DFT results

the aqueous cleavage of the Si-N bond of Si(NHSiH3)2F-NHSiH3 (a cluster model of silicon nitride) by HF with H3O⁺, 3 further explicit waters, etchant at 1 mol/L, its parts already together, associative path by ωB97M-V/SMD//B3LYP-D4 (remark: this method missed its lab check) -> G_rel of the 3rd TS (Si-O bond-forming step, T = 25 °C, zero at separated reactants) -20.5 kJ mol⁻¹, G_rel of the 4th intermediate (adduct, 25 °C, separated reactants as reference) -57.3 kJ mol⁻¹, Gibbs free energy of the fifth intermediate (adduct) relative to the separated reactants at 25 °C -40.2 kJ mol⁻¹, Gibbs free energy of the fifth transition state (2 H transfers) relative to the separated reactants at 25 °C -27.8 kJ mol⁻¹, relative Gibbs energy of adduct IM6 at 25 °C (separated reactants = 0) -84.0 kJ mol⁻¹, ΔG‡ of the Si-N bond-breaking transition state TS6 with respect to the separated reactants at 25 °C -47.6 kJ mol⁻¹
dissociative electron attachment to gas-phase Si(CF3)2 forming CF3⁻ and Si(CF3) by PBE0-D3(BJ)//ωB97X-D3(BJ) (remark: not checked against measurements) -> thermodynamic threshold (T = 0 K) 1.27 eV
bare Mo(110), Mo(CO)6 adsorbed on a full inhibitor layer of 2,2,6,6-tetramethyl-3,5-heptanedione (enol) (bound by Hthd → C11H19O2* + ½ H2; 1.3 per nm²), 1.54 nm² cell, gas at 10 Pa by transition-state theory on rev-vdW-DF2//r²SCAN+rVV10 (remark: not checked against measurements; it binds more strongly between the inhibitors; with estimated vibrations) -> log₁₀ of the equilibrium fractional surface coverage of the undissociated molecule at 250 °C, reactions excluded -11.4
vitreous Si4O5N2, reaction Si-O + NH3 → Si-NH2 + H-O of one molecule with one Si-O bond, pre-reactive complex for attack on Si with 2 O and 2 N neighbours, at one 1.65 Å bond chosen for a low-lying transition state, the departing O joined to 2 Si at 91° to the bond by r²SCAN+rVV10 (remark: a learned potential made the glass) -> distance of the departing oxygen atom from the attacked silicon atom 1.73 Å, d(Si–N) between the attacked atom and the N from the molecule 1.85 Å, distance d(N–H) between the molecule's N and the H being transferred 1.02 Å, internuclear distance r from the migrating H to the leaving-group O 2.32 Å
low-density non-crystalline InGaZnO4 (mass density 4.75 g/cm³), Ga atom (bonded to 4 O; 2.65 Å from the defect) at interstitial H (charge +1; as a hydroxyl; nearest metals Zn at 2.4 Å, Zn at 2.4 Å, Ga at 2.7 Å, In at 2.9 Å and Zn at 3.4 Å) by DFT (r2SCAN) (remark: such values missed their lab check; a learned potential made the glass) -> ⁷¹Ga quadrupolar coupling constant C_Q 20.9 MHz, quadrupolar asymmetry parameter η_Q 0.62
HCl adsorbed on CsCl-type RuSi(110) with Ru/Si termination by RPBE//rev-vdW-DF2 (remark: the same calculation in rev-vdW-DF2 missed its lab check) -> E_ad (negative = bound) 0.18 eV
CH3C(C)CHC(C)CH* + O* → CH3C(C)CHC(C)C* + OH* step on the (0001) surface of Ru by rev-vdW-DF2 (remark: this method missed its lab check) -> E_TS − E_IS, with the reactants adsorbed separately as the initial state 1.74 eV
decomposition of chemisorbed or physisorbed HCN to surface-bound CN and H on Ni/Si-terminated NiSi(111) by harmonic transition-state theory on RPBE//rev-vdW-DF2 -> lg(k_fwd/s⁻¹) at 200 °C -0.9, lg(k_fwd/s⁻¹) at 300 °C 1.7, lg(k_fwd/s⁻¹) at 400 °C 3.5, log10 of the backward rate constant in site⁻¹ s⁻¹ at 300 °C and unit coverages -0.1, reactive sticking coefficient at 300 °C (log10) -4.6
Co1 Si2 in Fm-3m, cubic, Mg diffusion via vacancies, substituting for Si, as a complex with a vacant Si site by DFT (r2SCAN) -> net atomic charge of Mg from Bader analysis, lowest-energy state 1.58 e, μ(Mg) in the lowest-energy state 0.0 Bohr magnetons, defect relaxation volume in the ground state -2.0 Å³, shortest Mg-Co distance in the lowest-energy state 2.45 Å, shortest Mg-Si distance in the lowest-energy state 2.61 Å
rock-salt TiN, vacancy-assisted diffusion of substitutional Ag on Ti sites, path: the lowest for long-range travel by DFT (PBEsol) (remark: a rival form or path lies close; not checked against measurements) -> E_m(ΔV/V_0 = -1.5%, hydrostatic strain) 3.597 eV, E_m(ΔV/V_0 = +1.5%, hydrostatic strain) 3.291 eV, minimum hopping barrier among orientations at ε_biaxial = -2% in the (001) plane 3.706 eV, minimum hopping barrier among orientations at ε_biaxial = +2% in the (001) plane 3.114 eV, activation energy for migration in the most favorable orientation, uniaxially stressed along [100] to -1% strain 3.511 eV, activation energy for migration in the most favorable orientation, uniaxially stressed along [100] to +1% strain 3.376 eV
the Si vacancy on Si-terminated B20 RhSi(110), ideal cut, lowest-energy termination by RPBE + transition-state theory with r²SCAN vibrations (remark: the same calculation in r2SCAN missed its lab check on pure metals' adatoms; a lower path may exist) -> log10 of the defect diffusion coefficient in cm²/s at 300 °C perpendicular to [001] -18.6, log10 of the mass-transfer surface diffusivity δ_s·D_s in cm^3/s across [001] at 100 °C, stoichiometric composition -43.6, log10 of the mass-transfer surface diffusivity δ_s·D_s in cm^3/s across [001] at 300 °C, stoichiometric composition -32.0, log10 of the mass-transfer surface diffusivity δ_s·D_s in cm^3/s across [001] at 400 °C, stoichiometric composition -28.8
isolated Ar⁰–Pt⁰ atom pair, ΔE = E_pair − ΣE_atom, lowest electronic state identified by scalar-relativistic MP2 (remark: not checked against measurements) -> interaction energy ΔE_int at 0.9 Å 228.5 eV
cleavage of hydrogen from surface-bound CH3, with CH2 and H both staying adsorbed, on tetragonal MoSi2(112) terminated by silicon by rev-vdW-DF2 (remark: not checked against measurements) -> ΔE_rxn (species adsorbed separately) 0.45 eV
gas-phase electron-impact dissociative ionization e + RuCl2(CO)3 → RuCl2(CO)2⁺ + CO + 2e by r²SCAN-D4//ωB97X-D3(BJ) (remark: not checked against measurements; a ground state's spin is unsure) -> thermodynamic threshold (T = 0 K) 10.78 eV
atomic neon (one atom) on a pristine freestanding monolayer h-BN nanosheet, at the transition state for permeation by r²SCAN+rVV10 (remark: bonds of the sheet break open) -> total spin magnetic moment 0.00 Bohr magnetons
low quartz (SiO2), Ir_Si defect, spin state with total moment 2 μB for defect charge -3 and 1 μB for defect charge -4 by DD-r²SCAN (remark: the spin is unsure; an unsure charge correction; such values missed their lab check) -> vertical emission energy for radiative electron capture at charge state -3 0.21 eV, vertical excitation energy from the defect level to the CBM, initial charge state -4 2.36 eV, vertical PL energy, valence band hole captured by the defect at q = -4 8.22 eV, E_opt (vertical), hole photoionization to the valence band from charge -3 10.37 eV
SiH3Cl_ads → SiH3_ads + Cl_ads on silicon-terminated TiSi2(111) with the C54 structure by harmonic transition-state theory on rev-vdW-DF2 (remark: this method missed its lab check on barriers) -> log10 of the backward rate constant in site⁻¹ s⁻¹ at 300 °C and unit coverages 7.1, reactive sticking coefficient at 300 °C (log10) -3.4
Ta in Im-3m, cubic, Cl at a vacancy trap site by RPBE on rescaled r²SCAN geometries (remark: not checked against measurements) -> log10 of the vacancy-to-host-atom ratio at which half of the chlorine is trapped at 100 °C -42.9, log10 of the vacancy-to-host-atom ratio at which half of the chlorine is trapped at 400 °C -24.1, log10 of the vacancy-to-host-atom ratio at which half of the chlorine is trapped at 800 °C -15.5
amorphous Al2O3 with 7.2 OH/nm², reaction O-H* + Si3H8 → O-SiH(SiH3)2* + H2, cell footprint 1.11 nm² by ωB97M-V//r²SCAN+rVV10 (remark: r2SCAN+rVV10 missed its lab check on barriers; a higher saddle may lie on the way; one patch of a glass that a learned potential made; other bonds change too; the slab has a lower form) -> ΔE‡ relative to the separated reactants 0.30 eV
gas-phase dissociative ionization e⁻ + CoCl2(NMe3) → CoCl2 + NMe3⁺ + 2 e⁻ by ωB97M-V//ωB97X-D3(BJ) (remark: not checked against measurements) -> thermodynamic threshold (T = 0 K) 9.02 eV
adsorbate-free W (110) facet, surface W atom (bonded to 10 W, and to Br and Hf of the adsorbate; level with the adsorbate-free surface's top heavy atom; one of 4 alike) beside reacted HfBr4 (split into Br2Hf (on W) and 2 × Br (on W)), at a coverage of 0.88/nm² by r²SCAN ΔSCF on r²SCAN+rVV10 geometries (remark: its lab check passed, but had no case like this; other products may be lower) -> tungsten 4f7/2 electron binding energy below the Fermi level after calibration against a single experimental peak 31.07 eV, W 4f7/2 chemical shift referenced to the substrate's own W 4f7/2 line -0.32 eV, initial-state component of the W 4f7/2 binding energy shift with respect to the substrate line -0.23 eV, relaxation contribution to the W 4f7/2 chemical shift with respect to the substrate peak -0.09 eV
amorphous In-Ga-Zn oxide (In:Ga:Zn = 1:1:2), In atom (bonded to 5 O; to 6 O without the defect; 2.52 Å from the defect) at interstitial H (charge +1; as a hydroxyl; nearest metals Zn at 2.3 Å, In at 2.5 Å, Zn at 2.6 Å, In at 2.7 Å and Zn at 3.2 Å) by DFT (r2SCAN) (remark: such values missed their lab check, which had only other elements; a learned potential made the glass) -> ¹¹⁵In quadrupolar coupling constant C_Q 244 MHz, quadrupolar asymmetry parameter η_Q 0.77
a-SiN:H with 20 at.% H (Si44N62H26 model), one NO molecule, TS geometry at one supercell's bottleneck, centred 0.99 Å from the nearest atom of the empty host, with a closest N–Si contact of 1.99 Å by r²SCAN+rVV10 (remark: the glass is a bond-switching model; the search can miss sites where the gas takes an electron or reacts; for the intact gas, which may also react with the glass; the gas reacts beyond the saddle; the gas is partly an ion, which semilocal DFT favours; some of the gas's spin passes to the glass) -> net AIM charge on the molecule -0.40 e, fraction of the gas-phase spin moment remaining localized on the molecule 0.70, molecular bond length 1.181 Å, Δr_max of the host atoms 1.61 Å, glass deformation energy E_def 2.72 eV
Dy2O3 in Ia-3, Si on Dy's site, on the 24d site with 6 O neighbours at a mean 2.28 Å by DD-RSH-CAM (remark: this charge state isn't settled) -> nearest-neighbor Si-O distance (charge state -3) 1.76 Å, displacement of Si from the lattice site in charge state -3 0.93 Å